Computed values

PBEsol on rescaled r²SCAN geometries predicts that brittle cleavage along a (0001) sheet of Ta solutes occupying Ru lattice sites in ruthenium metal (P63/mmc, no. 194) (7.9 Ta per nm² or 1 per 2 primitive cells of the plane, neutral cell, cut between atomic planes 2.13 Å apart) (remark: not checked against measurements) has a change in the work of rigid separation from the pure host value, per tantalum atom of -0.16 eV, a maximum traction under rigid separation (estimated at the r2SCAN peak-traction opening) of 39.9 GPa and a relative change in peak traction compared with the pure crystal, estimated at the r2SCAN peak opening of -5.1 %.